DFT results

zirconium manganese germanide (Zr$_4$Mn$_7$Ge$_6$) (#229) by r²SCAN => average atomic basin volume of zirconium from Bader analysis 14.7 Å3, average atomic basin volume of manganese from Bader analysis 13.5 Å3, average atomic basin volume of germanium from Bader analysis 19.7 Å3
Ca3Cu2Ge4 (C2/m) by r²SCAN => average atomic basin volume of calcium from Bader analysis 14.4 Å3, average atomic basin volume of copper from Bader analysis 19.9 Å3, average atomic basin volume of germanium from Bader analysis 27.1 Å3